ferroelectric o-phase (Pca21) Hf0.5Zr0.5O2 (111) layer between two grounded Ru (0001) contacts, 6 cation planes thick, ordered alloy, hcp Ru strained to fit the film, abrupt single-domain model, polarization counted from cubic fluorite, polarized from bottom to top, with one O vacancy just under cation plane 3 from the bottom (by its place in the cubic fluorite), on a site that is fourfold in the bulk, one per 45 Å², neutral cell
functional: LDA on r2SCAN+rVV10 geometries
remark: not checked against measurements
vacancy formation energy (relative to O2 at 0 K, uncorrected): 6.57 eV

ferroelectric o-phase (Pca21) Hf0.5Zr0.5O2 (001) layer between two grounded Mo (110) contacts, 8 cation planes thick, ordered alloy, bcc Mo strained to fit the film, abrupt single-domain model, polarization counted from cubic fluorite, polarized from bottom to top, with one O vacancy between cation planes 3 and 4 from the bottom, on a site that is threefold in the bulk, one per 79 Å², neutral cell
functional: PBEsol with a finer k-mesh on r2SCAN+rVV10 geometries
remark: not checked against measurements; the defect is spread over several sites; includes a change in the film far from the defect
vacancy formation energy (relative to O2 at 0 K, uncorrected): 5.75 eV

polar o-phase (Pca21) Hf0.5Zr0.5O2 (111) layer between two grounded Pt (111) contacts, 6 cation planes thick, ordered alloy, fcc Pt strained to fit the film, abrupt single-domain model, polarization counted from cubic fluorite, polarized from bottom to top, with one O vacancy in the outermost layer at the bottom interface, one per 45 Å², neutral cell
functional: PBEsol with a finer k-mesh on r2SCAN+rVV10 geometries
remark: not checked against measurements; an electrode reconstructed
vacancy formation energy (relative to O2 at 0 K, uncorrected): 2.35 eV

a shorted capacitor of polar (Pca21) Hf0.5Zr0.5O2 (001) between RuAl(110) electrodes, 8 cation planes thick, ordered alloy, CsCl-type RuAl strained to fit the film, abrupt single-domain model, polarization counted from cubic fluorite, polarized from bottom to top, with one O vacancy in the outermost layer at the bottom interface, one per 79 Å², neutral cell
functional: spin-polarized r2SCAN+rVV10 on geometries relaxed without spin
remark: not checked against measurements
vacancy formation energy (relative to O2 at 0 K, uncorrected): 3.96 eV

a shorted capacitor of polar (Pca21) Hf0.5Zr0.5O2 (111) between Rh(111) electrodes, 6 cation planes thick, ordered alloy, fcc Rh strained to fit the film, abrupt single-domain model, polarization counted from cubic fluorite, polarized from bottom to top, with one O vacancy just under cation plane 3 from the bottom (by its place in the cubic fluorite), on a site that is fourfold in the bulk, one per 45 Å², neutral cell
functional: spin-polarized r2SCAN+rVV10 on geometries relaxed without spin
remark: not checked against measurements
vacancy formation energy (relative to O2 at 0 K, uncorrected): 6.40 eV

a shorted capacitor of polar (Pca21) Hf0.5Zr0.5O2 (001) between Ti-ended TiN(111) electrodes, 8 cation planes thick, ordered alloy, rock-salt TiN strained to fit the film, abrupt single-domain model, polarization counted from cubic fluorite, polarized from bottom to top, with one O vacancy between cation planes 7 and 8 from the bottom, on a site that is fourfold in the bulk, one per 79 Å², neutral cell
functional: r2SCAN+rVV10
remark: not checked against measurements; the film became distorted at an interface
vacancy formation energy (relative to O2 at 0 K, uncorrected): 5.91 eV
number of electrons that the defect gives the bottom electrode's own atoms (Bader): -0.03
number of electrons that the defect gives the top electrode's own atoms (Bader): -0.05

IrAl(110)/Pca2_1-Hf0.5Zr0.5O2(001)/IrAl(110) heterostructure under short-circuit boundary conditions, 8 cation planes thick, ordered alloy, CsCl-type IrAl strained to fit the film, abrupt single-domain model, polarization counted from cubic fluorite, polarized from bottom to top, with one O vacancy in the outermost layer at the top interface, one per 79 Å², neutral cell
functional: PBEsol with a finer k-mesh on r2SCAN+rVV10 geometries
remark: not checked against measurements
vacancy formation energy (relative to O2 at 0 K, uncorrected): 3.66 eV

short-circuited RuO2(100)/Pca2_1-Hf0.5Zr0.5O2(001)/RuO2(100) heterostructure with each electrode terminated by its O plane, 8 cation planes thick, ordered alloy, rutile RuO2 strained to fit the film, abrupt single-domain model, polarization counted from cubic fluorite, polarized from bottom to top, with one O vacancy in the outermost layer at the bottom interface, one per 79 Å², neutral cell
functional: PBEsol on r2SCAN+rVV10 geometries
remark: not checked against measurements; an energy is sensitive to spin; the film became distorted at an interface
vacancy formation energy (relative to O2 at 0 K, uncorrected): 1.88 eV

ferroelectric o-phase (Pca21) HfO2 (111) layer between two grounded Ru (0001) contacts, 6 cation planes thick, hcp Ru strained to fit the film, abrupt single-domain model, polarization counted from cubic fluorite, polarized from bottom to top, with one O vacancy in the outermost layer at the bottom interface, one per 45 Å², neutral cell
functional: PBEsol on r2SCAN+rVV10 geometries
remark: not checked against measurements
vacancy formation energy (relative to O2 at 0 K, uncorrected): 3.53 eV